1. barium arsenide (BaAs) (space group P-62m), (11-20) surface: r2SCAN meta-GGA surface energy σ 0.56 J m-2